Calculated properties

compound & symmetry & system & method & remark & result \\
\hline
SnSi$_{5}$ & P$\bar{3}$m1 & in the GeSi$_{5}$ lattice & PBEsol & - & DOS near E$_{F}$ (about ±0.4 eV) 0.113 states/eV per atom \\
Ta$_{4}$WZrC$_{6}$ & P3m1 & - & r2SCAN+rVV10 & - & DOS near E$_{F}$ (about ±0.4 eV) 0.302 states/eV per atom \\
Co$_{3}$Ni$_{4}$Ge$_{4}$ & P3m1 & biaxially strained by -1% in the (11$\bar{2}$0) plane & LDA & - & DOS near E$_{F}$ (about ±0.4 eV) 0.829 states/eV per atom \\
HfTaNbZrO$_{8}$ & Cmm2 & - & BLYP & doubtful & DOS near E$_{F}$ (about ±0.4 eV) 0.507 states/eV per atom \\
Li$_{3}$Fe$_{3}$PdO$_{8}$ & R$\bar{3}$m & biaxially strained by -0.8% in the (0001) plane & revTPSS & - & DOS near E$_{F}$ (about ±0.4 eV) 0.245 states/eV per atom; spin polarization P close to the Fermi level -6.53 %; maximum local spin moment 4.020 μB \\
Tl$_{2}$Ba$_{2}$CuO$_{6}$ & I4/mmm & biaxially strained by +1.5% in the (100) plane & SCAN & doubtful & DOS near E$_{F}$ (about ±0.4 eV) 0.111 states/eV per atom \\
TaNb2N3 & P3m1 & - & r2SCAN+rVV10 & - & DOS near E$_{F}$ (about ±0.4 eV) 0.267 states/eV per atom \\
CaInCo2Al8 & Cmmm & - & PBE & - & DOS near E$_{F}$ (about ±0.4 eV) 0.269 states/eV per atom \\
Te2SO9 & Cmmm & - & PBEsol & - & DOS near E$_{F}$ (about ±0.4 eV) 0.258 states/eV per atom \\
Cr$_{5}$P$_{4}$I$_{4}$ & P3m1 & biaxially strained by +1% in the (0001) plane & PBEsol & - & DOS near E$_{F}$ (about ±0.4 eV) 0.336 states/eV per atom; spin polarization P close to the Fermi level 36.96 %; maximum local spin moment 2.505 μB; strain-induced change in total energy 1.724 meV atom⁻¹; half-trace of the in-plane stress tensor (compression negative) 1.261 GPa \\
ordered CoGe$_{0.5}$Si$_{0.5}$ & P2$_{1}$ & - & revPBE & - & DOS near E$_{F}$ (about ±0.4 eV) 0.442 states/eV per atom \\
parkerite-type Pd$_{3}$Bi$_{2}$Se$_{2}$ & - & - & PBE & - & DOS near E$_{F}$ (about ±0.4 eV) 0.334 states/eV per atom \\